Computed values

InGaZnO$_{4}$ (amorphous, bare surface), C atom (bonded to 3 H and C; 0.6 Å above the adsorbate-free surface's top heavy atom; one of 2 alike) of intact adsorbed AlEt3, coverage 0.86 per nm² by HSE06 ΔSCF on r2SCAN+rVV10 geometries (remark: its lab check passed, but had no case like this; one small patch, and a learned potential made the glass; at best metastable, as a reacted form is lower) → C 1s core-level binding energy (CLBE, from the surface's pre-adsorption vacuum level, aligned to one measured peak) 289.77 eV
gas-phase reaction AlH(NMe2)2 → AlH(NMe2) + NMe2 by a collision-limit estimate on PBE0-D3(BJ) (remark: not checked against measurements) → upper-bound log10 k(p→∞) at 200 °C, with k in s⁻¹ -19.9, upper-bound log10 k(p→∞) at 300 °C, with k in s⁻¹ -13.0, upper-bound log10 k(p→∞) at 400 °C, with k in s⁻¹ -8.1